Simulation summary

C15 Co2Nb, Mg_Co center, 1 of 16 replaced; DFT (PBEsol); substitution energy 1.44 eV
C3GeSi3Sn (space group C2), N_C center (site 4 of 4), 1 of 12 replaced; r2SCAN+rVV10; substitution energy -0.11 eV
delafossite AgAlO2 (space group R-3m), Hg_Ag center, 1 of 7 replaced; DFT (PBEsol); substitution energy 0.83 eV
Mg2Cd3Se2Te3 (space group Cm), Bi substituting for Te (site 2 of 3), 1 in 9; WC (remark: doubtful: it includes the strain energy of another functional's geometry); substitution energy 2.04 eV
AsMgPSn (space group I212121), In_Mg center, 1 of 10 replaced; AM05 (remark: doubtful: it includes the strain energy of another functional's geometry); substitution energy 1.18 eV
ordered In1.5Al0.5O3 (space group P-6m2), N_O center (next to 4 In), 1 of 18 replaced; DFT (PBEsol); substitution energy 5.05 eV
AsC2GaTi4 (space group P-6m2), Ta_Ti center (site 2 of 2), 1 of 16 replaced; PET-MAD-S 1.6 (machine-learned potential); substitution energy 0.27 eV
Si (space group P21/m), Ga_Si center (site 6 of 9), 1 of 36 replaced; r2SCAN+SOC (remark: doubtful: it includes the strain energy of another functional's geometry); substitution energy 0.77 eV
Ag2Cu3 (space group P4/nmm), Mg substituting for Ag (13-fold site), 1 in 16; DFT (r2SCAN); substitution energy -0.53 eV
AgAu2CaZn2 (space group P-3m1), Hg_Zn center, 1 of 12 replaced; SevenNet-0 (machine-learned potential); substitution energy 0.45 eV
CrCo3 (space group P4/mmm), Ir substituting for Co (next to 8 Co and 4 Cr), 1 in 24; r2SCAN+rVV10 (remark: doubtful: it includes the strain energy of another functional's geometry); substitution energy -0.83 eV
CaPdPtGe2 (space group Cmme), In substituting for Ge (5-fold site), 1 in 12; MACE-MPA-0 (machine-learned potential); substitution energy 0.33 eV
CSi4 (space group Imm2), Ga_Si center (site 2 of 5), 1 of 40 replaced; PET-OMAD-S (machine-learned potential); substitution energy 0.58 eV
Au2BaGaSi (space group Cmme), Ni_Au center (4-fold site), 1 of 12 replaced; r2SCAN+rVV10; substitution energy 0.34 eV
TiCo4Pt (space group F-43m), Ir substituting for Co, 1 in 16; BLYP (remark: doubtful: it includes the strain energy of another functional's geometry); substitution energy 0.07 eV
M-type LuTaO4 (space group C2/c), P substituting for O (3-fold site), 1 in 16; MACE-MPA-0 (machine-learned potential); substitution energy 7.47 eV
Sr3AsClBr2 (space group P4/mmm), S substituting for Br, 1 in 8; DFT (PBEsol); substitution energy 1.52 eV
NaCl-type OSr, Ag_Sr center, 1 of 16 replaced; hybrid DFT (HSE06) (remark: doubtful: it includes the strain energy of another functional's geometry); substitution energy 6.52 eV
cubic SnTe, Bi_Te center, 1 of 16 replaced; PET-MAD-S 1.6 (machine-learned potential); substitution energy 0.94 eV
CNNb2 (space group P63/mmc), P_C center, 1 of 8 replaced; DFT (PBEsol); substitution energy 0.21 eV
WSi4C5 (space group R3m), V substituting for W, 1 in 4; mBEEF (remark: doubtful: it includes the strain energy of another functional's geometry); substitution energy -1.29 eV
rocksalt PbSe (space group Fm-3m), Zr_Pb center, 1 of 16 replaced; DFT (PBEsol) (remark: doubtful); substitution energy -0.85 eV
NbO6Pb2Zr (space group R3m), Cu_Pb center (site 1 of 2), 1 of 8 replaced; DFT (PBEsol); substitution energy 1.08 eV
famatinite-type In0.25Ga0.75P, Cd_In center, 1 of 4 replaced; hybrid DFT (HSE06) (remark: doubtful: it includes the strain energy of another functional's geometry); substitution energy 1.46 eV
Cu2S3SeSnZn (space group P1), Te_S center (site 2 of 3), 1 of 12 replaced; GAM (remark: doubtful: it includes the strain energy of another functional's geometry); substitution energy 0.79 eV
AuSnSb (space group F-43m), Bi substituting for Sb, 1 in 8; DFT (PBEsol); substitution energy -0.04 eV
Br2FGeRb (space group P21/m), Ga_Ge center, 1 of 6 replaced; DFT (PBEsol); substitution energy 0.43 eV
Zr4PN2 (space group Cmcm), C substituting for N, 1 in 8; DFT (PBEsol); substitution energy 1.74 eV
CrPd9Ag2 (space group P4/mmm), Mo substituting for Cr, 1 in 4; DFT (r2SCAN) (remark: not the ground state; doubtful: it includes the strain energy of another functional's geometry); substitution energy -0.20 eV
NiPt7 (space group Fm-3m), Ag_Ni center, 1 of 4 replaced; hybrid DFT (HSE06) (remark: doubtful: the cells may be in different spin or electronic states, so their differences needn't come from the stated change); substitution energy -0.43 eV
Ge2Ni2PdPt (space group P4mm), Au_Pd center, 1 of 4 replaced; DFT (r2SCAN); substitution energy 1.50 eV
ordered In0.75Al0.25P0.5Sb0.5 (space group Cmm2), Sn_Sb center, 1 of 8 replaced; DFT (r2SCAN); substitution energy 1.13 eV